K2LiAlH6 in Fm-3m by SevenNet-0+D3(BJ) (machine-learned potential) => heat of formation -0.39 eV/atom
Sc2Ti2Sn2N in I4/mmm, No. 139 by MACE-MPA-0 (machine-learned potential) => heat of formation -0.96 eV/atom
ScFe2Pt9 in P4/mmm, No. 123 by HSE06 (remark: not the ground state) => heat of formation -0.72 eV/atom
Cd2STe in Pmn2_1, No. 31 by HSE06 => heat of formation -0.66 eV/atom
LaYInGa in P4mm, No. 99 by LDA (remark: doubtful: it includes the strain energy of another functional's geometry) => heat of formation -0.58 eV/atom
Fe2CoPt7Ni4 in P4mm, No. 99 by PBEsol => heat of formation -0.12 eV/atom
Cd2ZnSe3 in Imm2, No. 44 by r2SCAN => heat of formation -0.78 eV/atom
MnHgTe2 in R-3m, No. 166 by PBEsol => heat of formation -0.10 eV/atom
Mg4Sn3GeN8 in P1 by PET-OMAD-S (machine-learned potential) => heat of formation -0.52 eV/atom
NiAu2In in I4/mmm by HSE06 (remark: doubtful: it includes the strain energy of another functional's geometry) => heat of formation -0.08 eV/atom
CaTaIr in P4/nmm by PET-OMAD-S (machine-learned potential) => heat of formation -0.38 eV/atom
V2Pd5Au in I4/mmm, No. 139 by PBEsol (remark: not the ground state) => heat of formation -0.20 eV/atom
Rh4P4SeS3 in R3, No. 146 by BEEF-vdW => heat of formation -0.66 eV/atom
CsLiTlBi in R3m, No. 160 by BEEF-vdW (remark: doubtful: it includes the strain energy of another functional's geometry) => heat of formation -0.35 eV/atom
FeCu2Al4 in R-3m by rMS-RPBEl (remark: doubtful: it includes the strain energy of another functional's geometry) => heat of formation -0.27 eV/atom
HfZr2N in Cmc2_1, No. 36 by HSE06 (remark: doubtful: it includes the strain energy of another functional's geometry) => heat of formation -1.00 eV/atom